We ran ωB97M-V//ωB97X-D3(BJ) on the gas-phase adduct of MoCl4 with CH3OH preceding oxidative addition to form MoH(CH3O)Cl4 (triplet state) (remark: not checked against measurements) and found that its enthalpy at 298 K with respect to the infinitely separated reactants is -78.5 kJ/mol.